amorphous InGaZnO4 (cooled at 3 K/ps), Ga atom (bonded to 5 O; 3.88 Å from the defect) at an O vacancy (charge +2; the missing O was bonded to 1 In, 1 Ga and 2 Zn; nearest metals Zn at 2.2 Å, In at 2.5 Å, Ga at 2.7 Å, Zn at 3.0 Å and In at 3.5 Å) by LAK on r2SCAN geometries (remark: such values missed their lab check; a learned potential made the glass; includes a lasting rearrangement of the glass) -> ⁷¹Ga quadrupolar coupling constant C_Q 17.3 MHz
acidic Si–N hydrolysis (cluster: Si(OH)3-NHSi(CH3)3, model for: SiCN, etchant: aq. H3O⁺), 3 extra explicit H2O, [etchant] = 1 M, associative pathway by LC-ωPBE-D3(BJ)/SMD//B3LYP-D4 (remark: this method missed its lab check) -> Gibbs energy change ΔG for forming the prereaction complex from the separated reactants at 25 °C 0.6 kJ/mol, ΔG_IM relative to the sum of the isolated reactants (adduct intermediate, T = 25 °C) 15.2 kJ/mol, Gibbs free energy of TS2 (Si–N bond cleavage with 2 H transfers) relative to the separated reactants at 25 °C 41.5 kJ/mol, relative free energy of the product complex (PC) at 25 °C, with the sum of the isolated reactants set to zero -56.0 kJ/mol